First-principles data

optB88-vdW on rev-vdW-DF2 geometries predicts that an ordered monolayer of the thiol C18H38S (R-SH → RS* + ½ H2, R = octadecyl) on unmodified copper (100) (molecules packed at 5.26 per nm², 2 to a cell) (remark: not checked against measurements; without the metal adatoms that real thiolates bind) has a reaction energy per molecule relative to the uncoated surface and gas-phase molecules (negative = favorable) of -3.48 eV.
BEEF-vdW on rev-vdW-DF2 geometries predicts that an ordered monolayer of C6H6O (R-OH → RO* + H*, R = phenyl, H* on a surface anion) on bare (0001)-oriented α-Al2O3 substrate (molecules packed at 5.11 per nm², 2 to a cell) (remark: not checked against measurements) has a reaction energy per molecule relative to the uncoated surface and gas-phase molecules (negative = favorable) of -1.70 eV.
rev-vdW-DF2 predicts that an ordered monolayer of the alcohol C18H38O (R-OH → RO* + ½ H2, R = octadecyl) on unmodified ruthenium (0001) (molecules packed at 5.29 per nm², 1 to a cell) (remark: not checked against measurements) has a reaction energy per molecule relative to the uncoated surface and gas-phase molecules (negative = favorable) of -2.14 eV, an area-normalised energy of reaction between the uncoated substrate and the vapour (negative when exothermic) of -11.3 eV/nm² and a substrate workfunction (WF) before SAM deposition of 5.35 eV.
r2SCAN+rVV10 on rev-vdW-DF2 geometries gives an ordered monolayer of the phosphonic acid C11H23O3P (R-PO(OH)2 → RPO3H* + ½ H2, R = undec-10-enyl) on unmodified cobalt (0001) (molecules packed at 4.76 per nm², 1 to a cell) (remark: not checked against measurements) a reaction energy per molecule relative to the uncoated surface and gas-phase molecules (negative = favorable) of -2.66 eV and a substrate workfunction (WF) before SAM deposition of 5.12 eV.
rev-vdW-DF2 gives an ordered monolayer of the thiol C11H24S (R-SH → RS* + H*, R = undecyl, H* on a surface anion) on bare monoclinic HfO2(001) (3.79 molecules per nm², 1 per cell) (remark: not checked against measurements) a reaction energy per molecule relative to the uncoated surface and gas-phase molecules (negative = favorable) of -2.38 eV and an area-normalised energy of reaction between the uncoated substrate and the vapour (negative when exothermic) of -9.0 eV/nm².
rev-vdW-DF2 predicts that an ordered monolayer of the phosphonic acid C12H27O3P (R-PO(OH)2 → RPO3* + H2, R = dodecyl) on unmodified tantalum (110) (molecules packed at 3.72 per nm², 2 to a cell) (remark: not checked against measurements) has a reaction energy per molecule relative to the uncoated surface and gas-phase molecules (negative = favorable) of -4.93 eV, an area-normalised energy of reaction between the uncoated substrate and the vapour (negative when exothermic) of -18.4 eV/nm² and a substrate workfunction (WF) before SAM deposition of 5.06 eV.
optB88-vdW on rev-vdW-DF2 geometries predicts that an ordered monolayer of the thiol C10H5F17S (R-SH → RS* + ½ H2, R = 1H,1H,2H,2H-perfluorodecyl) on unmodified tungsten (110) (molecules packed at 2.83 per nm², 1 to a cell) (remark: not checked against measurements) has a reaction energy per molecule relative to the uncoated surface and gas-phase molecules (negative = favorable) of -3.41 eV.
optB88-vdW on rev-vdW-DF2 geometries gives an ordered monolayer of the phosphonic acid C12H27O3P (R-PO(OH)2 → RPO3* + H2, R = dodecyl) on unmodified molybdenum (110) (molecules packed at 4.09 per nm², 2 to a cell) (remark: not checked against measurements) a reaction energy per molecule relative to the uncoated surface and gas-phase molecules (negative = favorable) of -4.67 eV.